1. monoclinic ZrO2, Cl_O-Mg_Zr, charge -2, spin 1/2, on the O site with 3 Zr at a mean 2.09 Å, about C1 symmetry, nucleus: Zr with 7 O at 2.04 to 2.30 Å, 5.63 Å from the atom with the most spin: PBEsol on HSE06 geometries Voronoi atomic spin population ρ 0.011 electrons
2. ZrHfO4 [Pc], Sc_Hf-Ta_Hf, polar orthorhombic phase, Hf and Zr in alternate (001) planes, charge -1, spin 1/2, about C1 symmetry, nucleus: Ta with 7 O at 2.04 to 2.28 Å, part of the defect and with the most spin: PBEsol on HSE06 geometries Voronoi atomic spin population ρ 0.541 electrons
3. zinc-blende GaP [F-43m], P_Ga center, charge +1, spin 1/2, about C3v symmetry, nucleus: Ga with 4 P at 2.36 Å, 5.87 Å from the atom with the most spin, mean of 3 alike: PBEsol on HSE06 geometries Voronoi atomic spin population ρ 0.009 electrons
4. C [Fd-3m], Zn on C's site, charge -1, spin 1/2, about C3v symmetry, nucleus: C with 4 C at 1.53 to 1.54 Å, 3.73 Å from the atom with the most spin, mean of 3 alike: r²SCAN on HSE06 geometries Voronoi atomic spin population ρ 0.007 electrons
5. diamond-cubic Ge [Fd-3m], C_Ge-V_Ge, at the measured lattice, charge -1, spin 1/2, about Cs symmetry, nucleus: Ge with 4 Ge at 2.44 to 2.48 Å, 3.55 Å from the atom with the most spin: hybrid DFT (HSE06) (remark: sensitive to the k-mesh) Voronoi atomic spin population ρ 0.043 electrons, s-orbital spin population in the atom's PAW sphere 0.004 electrons, integrated p spin density inside the atomic PAW sphere 0.025 electrons
6. HfO2 [Pca2_1], Ti_Hf center, charge +2, spin 1, about C1 symmetry, nucleus: Hf with 7 O at 2.10 to 2.22 Å, 3.26 Å from the atom with the most spin: hybrid DFT (HSE06) (remark: a lower, rearranged state exists; the electron may be partly the host's own) Voronoi atomic spin population ρ -0.008 electrons, integrated p spin density inside the atomic PAW sphere -0.001 electrons, integrated d spin density inside the atomic PAW sphere -0.008 electrons
7. cubic Y2O3 [Ia-3], Si on Y's site next to Si on Y's site, charge +1, spin 1/2, on the Y site with 6 O at a mean 2.28 Å and the Y site with 6 O at a mean 2.28 Å, about C1 symmetry, nucleus: Si with 4 O at 1.66 to 1.69 Å, part of the defect, 3.78 Å from the atom with the most spin: PBEsol on HSE06 geometries (remark: this charge is never the stable one) Voronoi atomic spin population ρ 0.005 electrons
8. zinc-blende SiGe [F-43m], Sn on Ge's site next to a vacancy of Si, an ordered alloy, charge +1, spin 1/2, about Cs symmetry, nucleus: Si with 3 Ge at 2.39 to 2.44 Å and 1 Sn at 2.71 Å, 4.37 Å from the atom with the most spin, mean of 2 alike: PBEsol on HSE06 geometries (remark: sensitive to the k-mesh) Voronoi atomic spin population ρ 0.012 electrons
9. 4H-SiC, Pd_Si center, 4H polytype, charge -2, spin 1, on the hexagonal site of Si, about C3v symmetry, nucleus: C with 3 Si at 1.80 Å and 1 Pd at 2.14 Å, 2.14 Å from the atom with the most spin: r²SCAN on HSE06 geometries (remark: the ground state is unsure) Voronoi atomic spin population ρ 0.032 electrons
10. β-Si3N4, Hg_Si center, charge 0, spin 1, about Cs symmetry, nucleus: Si with 4 N at 1.72 to 1.73 Å, 1.73 Å from the atom with the most spin: hybrid DFT (HSE06) Voronoi atomic spin population ρ 0.000 electrons, s-orbital spin population in the atom's PAW sphere -0.003 electrons, integrated p spin density inside the atomic PAW sphere -0.008 electrons, integrated d spin density inside the atomic PAW sphere 0.006 electrons
11. wurtzite AlN [P6_3mc], B_Al-Y_Al, charge +1, spin 1/2, about Cs symmetry, nucleus: Al with 4 N at 1.85 to 1.91 Å, 1.91 Å from the atom with the most spin, mean of 2 alike: hybrid DFT (HSE06) Voronoi atomic spin population ρ 0.000 electrons, s-orbital spin population in the atom's PAW sphere -0.003 electrons, integrated p spin density inside the atomic PAW sphere -0.004 electrons, integrated d spin density inside the atomic PAW sphere 0.005 electrons
12. rutile SnO2, vanadium substitutional on Sn, charge 0, spin 1/2, about D2h symmetry, nucleus: Sn with 6 O at 2.06 to 2.08 Å, 3.7 Å from the atom with the most spin, mean of 4 alike: DD-PBE0 on HSE06 geometries Voronoi atomic spin population ρ 0.002 electrons